Calculated properties

[r²SCAN] an extra Ir atom in amorphous WO3, charge +1, Fermi level at mid-gap, mean over cells' lowest sites (remark: not checked against measurements; a learned potential made the glass; charge or spin leaves the guest in some cells; an electronic state is unsure): solution energy referenced to bulk Ir = 0.64 eV, solution energy relative to a free iridium atom = -6.46 eV
[RPBE//rev-vdW-DF2] reaction AlH3(N(CH3)3)* → AlH2(N(CH3)3)* + H* on Al-terminated θ-CuAl2(001) precovered with 21.9 Cu per nm², 1.46 nm² cell (remark: the layer has a lower arrangement that the search missed; the surface itself rearranges; counts from the reactant's rearranged layer; the layer is metastable): TS energy vs. gas-phase reactant = -1.46 eV, difference in gas-referenced transition-state energy between the covered and clean surfaces (covered − clean) = -1.07 eV
[HISS] alpha-quartz SiO₂ in No. 154, vacancy–F complex (V_O–F_O), net spin 1 μB at charge 0 and 0 μB at charge -1, in a metastable form at charge -1 (remark: such values missed their lab check): Franck–Condon energy E_FC in final charge state 0, from the ground-state geometry of initial charge state -1 = 1.48 eV, mean number of phonons emitted (Huang–Rhys factor) on relaxing in charge state 0 from the charge -1 geometry = 35, effective phonon energy ħΩ in charge state 0, along the 0/-1 configuration coordinate = 36 meV, Franck–Condon energy E_FC in final charge state -1, from the ground-state geometry of initial charge state 0 = 1.47 eV, mean number of phonons emitted (Huang–Rhys factor) on relaxing in charge state -1 from the charge 0 geometry = 33, effective phonon energy ħΩ in charge state -1, along the 0/-1 configuration coordinate = 38 meV
[r2SCAN+rVV10] ferroelectric orthorhombic (Pca2_1) ZrO₂(001) sandwiched between RuAl(110) electrodes under short-circuit conditions, 8 cation planes thick, CsCl-type RuAl strained to fit the film, abrupt single-domain model, polarization counted from cubic fluorite, polarized from bottom to top, with one O moved from the film's outermost layer into the electrode at the top interface, one per 80 Å², neutral cell, planes counted from the interface that the polarization points away from (remark: not checked against measurements): N(E_F) in cation plane 1 = 0.061 per eV per cation, N(E_F) in cation plane 2 = 0.0033 per eV per cation, N(E_F) in cation plane 3 = 0.00025 per eV per cation, N(E_F) in cation plane 4 = 1.9e-05 per eV per cation, N(E_F) in cation plane 5 = 3.5e-05 per eV per cation, N(E_F) in cation plane 6 = 0.00043 per eV per cation
[binary-encounter-Bethe (BEB) theory on G0W0 levels//ωB97X-D3(BJ)] gaseous Rh(NMe2), name: (dimethylamido)rhodium (remark: not checked against measurements): total electron ionization cross section at 50 eV = 17.4 Å², total electron ionization cross section at 70 eV = 18.0 Å², total electron ionization cross section at 100 eV = 17.4 Å², total electron ionization cross section at 200 eV = 13.8 Å², total electron ionization cross section at 500 eV = 8.13 Å², total electron ionization cross section at 1000 eV = 4.94 Å²
[rev-vdW-DF2] reaction Co(CH₂CHCH₂)(CO)₃* → Co(CH₂CHCH₂)(CO)₂* + CO* on Si-terminated CoSi₂(111) precovered with 5.4 CH₃ per nm², 1.49 nm² cell (remark: this method missed its lab check on clean surfaces' barriers; the surface itself rearranges; only an estimate, as no saddle converged): forward activation barrier from the adsorbed reactant = 1.06 eV
[HSE06] SiO2 on 4H-SiC(11-20), Si atom (bonded to 1 O at 1.83 Å and 3 C at 1.85 to 1.86 Å; 1.9 Å from the defect's centre; 2.3 Å into the 4H-SiC from the interface) at a C vacancy (charge +1; spin moment 1 μB; 2.2 Å into the 4H-SiC from the interface) in a stack (remark: one small model of the interface; atoms move off their sites): ground-state Si partial charge from intrinsic atomic orbitals = 1.19 e
[rev-vdW-DF2] interstitial F atom in the subsurface layers of the Si/Ti-terminated Ti₅Si₃(0001) slab, 2.1 F atoms/nm², most stable site up to 2.15 Å deep (remark: this method missed its lab check on pure metals; not fully relaxed; reference state: not fully relaxed): E − E(F on surface) = 1.41 eV